[HSE06-D3(BJ)//r2SCAN+rVV10 with a CCSD(T) cluster correction] H-terminated Si(111) (one H per surface Si atom), etch step (*Si)Si(OH)3 + H2O(g) → *SiH + Si(OH)4(g) (H2O breaking the last Si-Si back bond; once the site has reacted with 2 H2O), 1.15 nm² cell (remark: r2SCAN+rVV10 missed its lab check on barriers): activation barrier (from the adsorbed state) = 1.51 eV, transition-state energy (relative to the separated reactants) = 1.06 eV
[r2SCAN+rVV10] cobalt-doped ZrO₂ in the polar Pca2_1 phase, Co on 6.25% of cation sites with compensating V_O on 3.12% of O sites, stress-free, one quasi-random Zr30Co2O62 cell, uniform polarization reversal with oxygen crossing the cation planes, through Pbcm: mean travel of the anions relative to the cations = 0.717 Å, effective charge of an anion over its travel = -1.97 e
[r2SCAN] a-InGaZnO₄ (cooling rate 3 K/ps), O atom (bonded to 1 In and 2 Ga; 2.59 Å from the defect) at interstitial H (charge +1; as a hydroxyl; nearest metals Zn at 2.3 Å, Ga at 2.4 Å, In at 2.5 Å, In at 2.8 Å and Zn at 3.0 Å) (remark: not checked against measurements; a learned potential made the glass; includes a lasting rearrangement of the glass; without the cell's charged background, about 0.2 eV higher per unit of positive charge; with the core hole its sign may differ): initial-state O 1s binding-energy shift (relative to its element's mean in the defect-free film) = 0.00 eV, initial-state O 1s binding-energy shift (relative to the same atom without the defect) = -0.07 eV
[PBEsol] hydroxylated monoclinic HfO₂(-111) slab carrying 2.3 bridging and 2.3 terminal OH groups per square nanometer, band of the antisymmetric Hf-O stretch of O bonded to three Hf (mixed with the skeletal bend at Hf bonded to Cl and six O; one mode per cell) at the reacting site before the step O-HfCl3* + H2O → O-HfCl2(OH)* + HCl (earlier: HfCl4 binds at O-H and loses Cl as HCl), 1.3 nm² cell (remark: not checked against measurements; rough, from few k-points): infrared intensity (per cell, summed over both in-plane directions) = 350 km/mol
[RPBE] near-interface O vacancy in SiO₂/4H-SiC(11-20), 0.0 Å into the amorphous SiO2 from interface 1, total charge 0, reaction: Si-Si + H2 → Si-H + H-Si (remark: one path at one site in one model; may include a change elsewhere in the stack; the reactants have a lower arrangement; not checked against measurements): forward barrier = 1.72 eV, reaction energy (final less initial state) = 0.06 eV
[r2SCAN+rVV10] Au_5/TiN(100) (clean surface), lowest heaped or upright form: shortest Au-Au distance within the cluster = 2.57 Å, shortest distance to a surface Ti atom = 2.57 Å, net Bader charge on the cluster = -1.52 e, net Hirshfeld spin moment on the cluster = 0.0 μB, adhesion energy against the free cluster frozen in this shape (positive if bound) = 6.57 eV
[r2SCAN on r2SCAN+rVV10 geometries] freestanding (101)-oriented ZrO₂ thin film 8 cation layers thick, cut from the ferroelectric orthorhombic Pca2_1 phase, polar axis c, with 1 × (O replaced by N on the positive face and H⁺ added on the negative face) per 37 Å² cell (remark: not checked against measurements; sensitive to the arrangement of H): vacuum level at the polarization's positive face minus that at its negative face = 0.44 eV
[optB88-vdW//r2SCAN+rVV10] clean (111) surface of copper, reaction [C2H5S]* + Ru(EtCp)2 → EtCp* + [C2H5S]Ru(EtCp) (Ru(EtCp)2 = bis(ethylcyclopentadienyl)ruthenium) at a full inhibitor layer of ethanethiol (bound by EtSH → C2H5S* + ½ H2; 6.1 per nm²), 1.48 nm² cell (remark: not checked against measurements; a higher saddle may lie on the way; a surface atom is drawn up, over an unknown barrier; an inhibitor lifts off the surface, over an unknown barrier; from a constrained structure, not a true saddle): transition-state energy (relative to the separated reactants) = 2.94 eV, activation barrier (from the adsorbed state) = 3.56 eV
[B2GP-PLYP-D3(BJ)//ωB97X-D3(BJ)] gas-phase dissociative electron attachment e⁻ + WOF4(OMe2) → WOF3(OMe2) + F⁻ (remark: not checked against measurements): thermochemical threshold energy at 0 K = 1.84 eV
[PBEsol ΔSCF on r2SCAN+rVV10 geometries] gaseous tetrachlorooxomolybdenum (MoOCl4), Mo atom (bonded to O and 4 Cl), isolated molecule (remark: its lab check passed, but lacked some of these elements; functionals disagree widely; less sure for a transition metal in a compound): core-level Mo 3d5/2 binding-energy shift (relative to Mo bonded to 6 C in gaseous hexacarbonylmolybdenum) = 4.74 eV
[harmonic transition-state theory on r2SCAN+rVV10//rev-vdW-DF2] the reaction cyclo[C(CHCH2)CHCHCHCH]* → cyclo[C(CHCH)CHCHCHCH]* + H* on Al/Co-terminated CoAl(110) (remark: the same calculation in rev-vdW-DF2 missed its lab check on barriers; the slab's lower magnetic state isn't used): log10 of the forward rate constant in s⁻¹ (200 °C) = 11.0, log10 of the forward rate constant in s⁻¹ (300 °C) = 11.4, log10 of the forward rate constant in s⁻¹ (400 °C) = 11.7, log10 of the backward rate constant in s⁻¹ (300 °C, per site at unit coverages) = 8.1
[transition-state theory on optB88-vdW//r2SCAN+rVV10] clean TiSi₂(001) with the C54 structure, reaction Hf(NEtMe)4 → C12H31HfN4* + H* (by C-H scission, with further changes of bonds; Hf(NEtMe)4 = tetrakis(ethylmethylamido)hafnium), 1.57 nm² cell, gas at 10 Pa (remark: r2SCAN+rVV10 missed its lab check on sticking probabilities; other bonds change too; the slab has a lower form): log10 of the reverse rate constant in s⁻¹ (250 °C) = 9.6, log10 of the reaction probability per collision (250 °C) = 0.0